Computed values

Ga₃Ti₄ (space group P6₃/m, #176) by DFT (r2SCAN) → enthalpy of formation -0.39 eV atom⁻¹
CuRh₆Zn (space group C2/m, #12) by DFT (r2SCAN) → enthalpy of formation -0.09 eV atom⁻¹
B₄Ir₄Mg (space group P4₂/nmc, #137) by DFT (r2SCAN) → enthalpy of formation -0.30 eV atom⁻¹
C₇H₁₇NO₇S (space group P1̄, #2) by r2SCAN+rVV10 → enthalpy of formation -0.56 eV atom⁻¹
Li3TaO4 (space group Pmn21) by DFT (r2SCAN) → enthalpy of formation -2.67 eV atom⁻¹
Ba₃O₆RbTa (space group R3̄c, #167) by DFT (r2SCAN) → enthalpy of formation -2.89 eV atom⁻¹
Au₄Zr (space group Pnma, #62) by DFT (r2SCAN) → enthalpy of formation -0.46 eV atom⁻¹
DyMn₁₂ (space group I4̄m2, #119) by DFT (r2SCAN) → enthalpy of formation -0.03 eV atom⁻¹
HoO₈RbSe₂ (space group P3̄, #147) by DFT (r2SCAN) → enthalpy of formation -1.70 eV atom⁻¹
K₂Na₃O₁₀P₃ (space group C2/c, #15) by DFT (r2SCAN) → enthalpy of formation -2.45 eV atom⁻¹
Co₅PtS₈ (space group F4̄3m, #216) by DFT (r2SCAN) → enthalpy of formation -0.48 eV atom⁻¹
Cs₂O₁₂RuU₃ (space group R3̄m, #166) by DFT (r2SCAN) → enthalpy of formation -2.77 eV atom⁻¹
BaNp₄O₁₂ (space group C2/m, #12) by DFT (r2SCAN) → enthalpy of formation -3.13 eV atom⁻¹
Pt₆SnY₂ (space group C2/m, #12) by DFT (r2SCAN) → enthalpy of formation -0.96 eV atom⁻¹
EuRu2P2 (space group I4/mmm) by DFT (r2SCAN) → enthalpy of formation -1.08 eV atom⁻¹
Sc2Zr3NbN6 (space group C2/m) by DFT (r2SCAN) → enthalpy of formation -1.92 eV atom⁻¹
LuPt₂Th (space group Amm2, #38) by DFT (r2SCAN) → enthalpy of formation -1.36 eV atom⁻¹
Ge₂Ni₂Zn (space group P3̄m1, #164) by DFT (r2SCAN) → enthalpy of formation -0.20 eV atom⁻¹
Ga₄Ir₂LaY (space group Amm2, #38) by DFT (r2SCAN) → enthalpy of formation -0.79 eV atom⁻¹
Ba2Pd4BiSb3 (space group P-4m2) by r2SCAN+rVV10 → enthalpy of formation -0.84 eV atom⁻¹
Ag₃BrS₃Te (space group R3m, #160) by r2SCAN+rVV10 → enthalpy of formation -0.17 eV atom⁻¹
Ag₂Au₇In₂ (space group Immm, #71) by DFT (r2SCAN) → enthalpy of formation -0.13 eV atom⁻¹
AuPd₂Zr (space group I4/mmm, #139) by DFT (r2SCAN) → enthalpy of formation -0.75 eV atom⁻¹
YIr2B2C (space group I4/mmm) by DFT (r2SCAN) → enthalpy of formation -0.64 eV atom⁻¹
CaCo2Mn4O12 (space group C2) by r2SCAN+U+rVV10 → enthalpy of formation -1.82 eV atom⁻¹
Cu₆HfSc (space group Pmm2, #25) by DFT (r2SCAN) → enthalpy of formation -0.17 eV atom⁻¹
MgRuScY (space group P4mm, #99) by DFT (r2SCAN) → enthalpy of formation -0.34 eV atom⁻¹
CrPd₂Rh₅ (space group I4/mmm, #139) by DFT (r2SCAN) → enthalpy of formation -0.05 eV atom⁻¹
BF₂KO (space group P2₁/c, #14) by DFT (r2SCAN) → enthalpy of formation -2.99 eV atom⁻¹
Sb₃Sc₄ (space group C2/m, #12) by DFT (r2SCAN) → enthalpy of formation -1.03 eV atom⁻¹
MgTiPtCu (space group F-43m) by DFT (r2SCAN) → enthalpy of formation -0.56 eV atom⁻¹
CaF₁₄H₂Sb₂ (space group P2₁/c, #14) by DFT (r2SCAN) → enthalpy of formation -2.62 eV atom⁻¹